First-principles data

N solute at the (10-12)[1-210] symmetrical tilt grain boundary in hcp Ru, one impurity atom per 0.69 nm² / r2SCAN (remark: not checked against measurements) / segregation energy to the free surface from an interstitial site in bulk ruthenium, solute left where cleavage leaves it (negative if bound) -2.36 eV
N at the coincidence interface of Ru(0001) with N-terminated wurtzite AlN(000-1), Γ = 1/0.76 atoms/nm², 4:3 interface supercell, twisted by 30°, AlN lattice strained 0.5% and 0.5% / r2SCAN (remark: not checked against measurements; an idealized interface, with no sites tried inside the AlN; includes a transfer of charge that parted faces wouldn't have) / E_seg^FS, interstitial solute from bulk Ru to the AlN fracture surface (negative = bound) -1.84 eV